Simulation summary

Q: What does r2SCAN+rVV10 give for C6H28As4N2O20Zn4 in P-1?
A: The conduction-band effective mass at 11° from the a axis is 0.43 mₑ, the effective electron mass along a direction 4° from [010] is 0.51 mₑ and the out-of-plane (⊥ ab) electron effective mass m* is 3.5 mₑ.

Task: estimate the r2SCAN+rVV10 result for KCdGeAs2 in P-1.
Answer: effective electron mass at 19° to the [01−1] direction 0.25 mₑ, effective electron mass at 14° to the [111] direction 0.47 mₑ and effective electron mass at 17° to the [1−10] direction 1.5 mₑ

Task: estimate the DFT (r2SCAN) result for BaCaZnO3 in Cmcm.
Answer: electron effective mass along a 0.38 mₑ, electron m* (∥ c) 0.42 mₑ and effective electron mass in the b direction 0.52 mₑ

Task: estimate the DFT (r2SCAN) result for CoSF in P2/m.
Answer: effective electron mass in the b direction 1.1 mₑ, effective electron mass at 20° to the [10−1] direction 1.1 mₑ and effective electron mass at 6° to the [101] direction 2.4 mₑ

Task: estimate the DFT (r2SCAN) result for SrRu(PO4)2 in C2/m.
Answer: electron effective mass along a 4.6 mₑ and effective electron mass in the b direction 10 mₑ

Q: What does r2SCAN+rVV10 give for CsCaYCl6 in P312?
A: The electron effective mass in the ab plane is 4.6 mₑ and the electron m* (∥ c) is 11 mₑ.

Q: What does r2SCAN+rVV10 give for C2H6BF4N5 in P-1?
A: The conduction-band effective mass at 24° from the a axis is 1.9 mₑ, the effective electron mass at 5° to the [10−1] direction is 13 mₑ and the conduction-band effective mass 6° off the ac-plane normal is 23 mₑ.

Q: What does DFT (r2SCAN) give for Tl2PtF5 in Immm?
A: The electron effective mass along a is 0.18 mₑ.

Q: What does r2SCAN+rVV10 give for AcH2I in P-3m1?
A: The electron effective mass in the ab plane is 0.88 mₑ and the electron m* (∥ c) is 0.84 mₑ.

Q: What does r2SCAN+rVV10 give for C7H16ClNO4 in P2_1?
A: The electron effective mass along a is 0.90 mₑ, the effective electron mass in the b direction is 1.7 mₑ and the out-of-plane (⊥ ab) electron effective mass m* is 31 mₑ.

Q: What does DFT (r2SCAN) give for Rb2W3O9(TeO3) in P31c?
A: The electron effective mass in the ab plane is 2.5 mₑ.

Task: estimate the r2SCAN+rVV10 result for Pr2GeBr2 in P-3m1.
Answer: electron effective mass in the ab plane 0.21 mₑ and electron m* (∥ c) 0.95 mₑ

Q: What does DFT (r2SCAN) give for Mg2TiSnO6 in R3?
A: The electron effective mass in the ab plane is 1.9 mₑ and the electron m* (∥ c) is 1.9 mₑ.

Task: estimate the r2SCAN+rVV10 result for CsRbBe2As2 in Cm.
Answer: effective electron mass in the b direction 0.45 mₑ, effective electron mass at 10° to the [101] direction 0.80 mₑ and electron mass 21° off the c-axis 3.1 mₑ

Task: estimate the r2SCAN+rVV10 result for Rb2BaNp2S7 in I4/mmm.
Answer: electron effective mass in the ab plane 4.9 mₑ

Task: estimate the DFT (r2SCAN) result for NaMg2(SeO3)2(OH) in Pnma.
Answer: electron effective mass along a 1.3 mₑ, effective electron mass in the b direction 2.2 mₑ and electron m* (∥ c) 4.0 mₑ